Calculated properties

clean (001) surface of monoclinic HfO2, ordered monolayer of the thiol C2H6S (R-SH → RS* + H*, R = ethyl, H* on a surface anion), 2.53 molecules per nm², 2 per cell | BEEF-vdW on rev-vdW-DF2 geometries (remark: this kind of calculation missed its lab check; such changes were mostly too negative) | work function shift ΔΦ on coating (vacuum-level step, excluding band bending): -0.81 eV
α-quartz SiO2(0001) with a geminal silanol density of 9.7 nm⁻², N atom (in C12H33HfN4; bonded to 2 C and Hf; one of 3 alike) of reacted Hf(NEtMe)4 (turned into C12H33HfN4 (with H from the slab, on O)), coverage 0.70 per nm² | r2SCAN ΔSCF on r2SCAN+rVV10 geometries (remark: not checked against measurements; other products may be lower) | N 1s core-electron binding energy (CEBE) relative to that of N with 2 C and one Hf as bonded neighbors in the free TEMAH molecule: -0.10 eV | initial-state N 1s binding energy shift with respect to N bound to 2 C and Hf in gaseous TEMAH: 0.56 eV | N 1s core-level shift (final-state part only) vs. N bonded to 2 C and Hf in gas-phase tetrakis(ethylmethylamino)hafnium: -0.66 eV
hexagonal Co [P6_3/mmc, No. 194], (0001) cleavage through a layer of substitutional Cu on Co sites, 4.78 Cu per nm² or 1 per 4 primitive cells of the plane, neutral cell, cut between atomic planes 1.98 Å apart | PBEsol (remark: not checked against measurements) | change in work of separation per Cu solute atom vs. the undoped crystal, without surface relaxation: -0.38 eV | theoretical cohesive strength for rigid-block separation: 34.6 GPa | relative shift of the maximum traction from the pure-crystal value: -4.6 %
N–O bond scission of NO* to N* + O* over Mo(111) | RPBE//rev-vdW-DF2 (remark: not checked against measurements) | ΔE_r (each adsorbed species calculated separately): -2.48 eV
InGaZnO4 in the amorphous phase, In atom (bonded to 6 O; 3.65 Å from the defect) at an O vacancy (charge +2; the missing O was bonded to 1 In, 1 Ga and 1 Zn; nearest metals Zn at 2.3 Å, In at 2.6 Å, Ga at 2.7 Å, Zn at 3.2 Å and In at 3.4 Å) | r²SCAN (remark: not checked against measurements; a learned potential made the glass; without the cell's charged background, about 0.2 eV higher per unit of positive charge; with the core hole its sign may differ) | In 1s XPS binding energy shift (initial-state approximation) referenced to the mean of all In sites in the defect-free film: -0.35 eV | initial-state chemical shift of the In 1s XPS binding energy from the same atom's defect-free value: -0.10 eV
the reaction Ru(Me-amd)2(CO)* → Ru(Me-amd)2* + CO* on Ru(10-15), Me-amd: N,N'-dimethylacetamidinate | r2SCAN+rVV10//rev-vdW-DF2 (remark: the same calculation in rev-vdW-DF2 missed its lab check; an earlier saddle may be higher) | barrier height from the adsorbed reactant to the transition state: 0.03 eV
bare Si(100), with buckled dimers (p(2×2)), C atom (bonded to H, 2 C and Mg; one of 4 alike) of intact adsorbed MgCp2, coverage 0.85 per nm² | HSE06 ΔSCF on r2SCAN+rVV10 geometries (remark: its lab check passed, but had no case like this; partly dissociated, with a bond stretched by over 18%; less sure, as electrons probably drifted into a level that the hole pulls down) | C 1s BE (vs. E_vac of the adsorbate-free surface, one-point calibration to experiment): 289.94 eV
the reaction NiCp(NO)* → Ni(cyclo[CCHCHCHCH])(NO)* + H* on Si-terminated NiSi2(111) | harmonic transition-state theory on optB88-vdW//rev-vdW-DF2 (remark: the same calculation in rev-vdW-DF2 missed its lab check on barriers; the barrier may be too low, as DFT didn't follow the whole path) | log10 k_fwd (s⁻¹) at 200 °C: 0.4 | log10 k_fwd (s⁻¹) at 300 °C: 2.6 | log10 k_fwd (s⁻¹) at 400 °C: 4.1 | log₁₀(k_−1/s⁻¹), reverse step, per site with θ = 1 for each reacting adsorbate, T = 300 °C: 0.0 | log10 of the reaction probability per gas-surface collision at 300 °C: -0.3
the gas-phase dissociative electron attachment e⁻ + SeOF4 → SeOF3⁻ + F | r2SCAN-D4//ωB97X-D3(BJ) (remark: not checked against measurements) | thermochemical threshold at 0 K: -1.93 eV